Task: estimate the PET-OMat-S (machine-learned potential) result for PtPd2NiSi4 [Pm] (+3% (001) biaxial strain, out-of-plane dimension fixed).
Answer: strain-induced change in total energy 25.28 meV per atom and average in-plane stress (tensile positive) 8.819 GPa

Q: What does GFN1-xTB (tight binding) give for SiSn [P63mc] (+2% uniaxial strain along [1-100], other dimensions held)?
A: The strain-induced change in total energy is 3.107 meV per atom and the uniaxial normal stress (compression negative) is 1.819 GPa.

Task: estimate the PET-OMAD-S (machine-learned potential) result for Ca3SiO [Imma] (biaxially strained by +1% in the (001) plane).
Answer: strain-induced change in total energy 1.781 meV per atom and average in-plane stress (tensile positive) 1.383 GPa

Q: What does PET-OMAD-S (machine-learned potential) give for NbP [I41md] (-0.8% biaxial strain in the (001) plane)?
A: The strain-induced change in total energy is 1.990 meV per atom and the average in-plane stress (tensile positive) is -2.564 GPa.